Calculated properties

When a regular Si atom (as a self-trapping site) near the interface of La-doped HfO2/SiO2 on Si(001) (0.6 Å into the amorphous HfO2 from interface 2, the first interface of SiO2 with HfO2, at a site bonded to 4 O, Fermi level at the VBM of Si) is calculated with HISS (remark: one site in one model; not checked against measurements), the E_f(0) vs. as-built neutral site is 0.00 eV.

When a regular N atom (as a self-trapping site) near the interface of SiO2 on Si3N4 (3.1 Å into the amorphous Si3N4 from interface 1, at a site bonded to 3 Si, Fermi level at the VBM of amorphous Si3N4) is calculated with HSE06 (remark: one site in one model; not checked against measurements), the E_f(0) vs. as-built neutral site is 0.00 eV, the E_f(-1) vs. as-built neutral site is 3.36 eV and the E_f(-2) vs. as-built neutral site is 7.22 eV.

When a regular O atom (as a self-trapping site) near the interface of amorphous Al2O3 on amorphous InGa3Zn2O8 (3.8 Å into the amorphous Al2O3 from interface 2, at a site bonded to 2 Al, Fermi level at the VBM of amorphous InGa3Zn2O8) is calculated with HISS (remark: one site in one model; not checked against measurements), the E_f(+1) vs. as-built neutral site is -1.51 eV and the E_f(0) vs. as-built neutral site is 0.00 eV.

When an intact Si-Si bond near the interface of SiO2 atop strain-relaxed Si0.75Ge0.25(001) (0.5 Å into the Si0.75Ge0.25 from interface 1, at a site bonded to 1 Ge + 1 O + 2 Si, Fermi level at the VBM of Si0.75Ge0.25) is calculated with HISS (remark: one site in one model; not checked against measurements), the E_f(0) vs. as-built neutral site is 0.00 eV.